DFT results

PuGeON (Pmmn)
functional: DFT (r2SCAN)
nearest neighbours (Ge–N): 2.02 Å
nearest neighbours (Pu–O): 2.21 Å

Fe2Ni6Pt (C2/m)
functional: DFT (r2SCAN)
nearest neighbours (Ni–Ni): 2.43 Å
nearest neighbours (Fe–Ni): 2.44 Å
nearest neighbours (Ni–Pt): 2.55 Å

Cu3Zn2 (C2/m)
functional: DFT (r2SCAN)
nearest neighbours (Cu–Zn): 2.53 Å

Ti2Ni2Cu2InAl (P-4m2)
functional: DFT (r2SCAN)
nearest neighbours (Ni–Al): 2.54 Å
nearest neighbours (Ti–Cu): 2.54 Å
nearest neighbours (Ti–Ni): 2.54 Å
nearest neighbours (Cu–In): 2.68 Å

La2Pd4AgZn3 (P-4m2)
functional: DFT (r2SCAN)
nearest neighbours (Pd–Zn): 2.50 Å
nearest neighbours (Pd–Ag): 2.70 Å
nearest neighbours (La–Pd): 3.17 Å

C12H12FeN10O2 (P21/c)
functional: r2SCAN+rVV10
nearest neighbours (O–H): 0.99 Å
nearest neighbours (C–H): 1.08 Å
nearest neighbours (N–N): 1.31 Å
nearest neighbours (C–N): 1.33 Å
nearest neighbours (Fe–N): 1.94 Å

Ag2ScAlO4 (P-3m1)
functional: DFT (r2SCAN)
nearest neighbours (Al–O): 1.98 Å
nearest neighbours (Sc–O): 2.07 Å
nearest neighbours (Ag–O): 2.08 Å

V12RuGe3 (Pmmm)
functional: DFT (r2SCAN)
nearest neighbours (V–V): 2.25 Å
nearest neighbours (V–Ge): 2.62 Å
nearest neighbours (V–Ru): 2.62 Å

Li4RuSiO6 (C2)
functional: DFT (r2SCAN)
nearest neighbours (Si–O): 1.79 Å
nearest neighbours (Ru–O): 1.99 Å
nearest neighbours (Li–O): 2.01 Å

Rb6IBr2Cl3 (C2/m)
functional: r2SCAN+rVV10
nearest neighbours (Rb–Cl): 3.24 Å
nearest neighbours (Rb–Br): 3.42 Å
nearest neighbours (Rb–I): 3.54 Å

FeCoPd4 (C2/m)
functional: DFT (r2SCAN)
nearest neighbours (Co–Pd): 2.66 Å
nearest neighbours (Fe–Pd): 2.66 Å

C10H6B2N4F4 (C2/m)
functional: r2SCAN+rVV10
nearest neighbours (C–H): 1.06 Å
nearest neighbours (C–C): 1.21 Å
nearest neighbours (C–N): 1.33 Å
nearest neighbours (B–F): 1.38 Å